When the point defect Zr_i in monoclinic ZrO2 (space group P2_1/c) (charge -1, spin 1/2, about C1 symmetry, nucleus: Zr with 7 O at 2.10 to 2.36 Å and 1 Zr at 2.63 Å, 5.11 Å from the atom with the most spin) is calculated with DD-PBE0 on HSE06 geometries (remark: hardly checked against measurements for such a metal; much of the isotropic part may be the PAW potential's error; the isotropic part is numerically unsure by about 3 MHz; the orbital term is left out, and may be large; the isotropic part lacks core polarization), the isotropic ⁹¹Zr hyperfine coupling a is 29.4 MHz.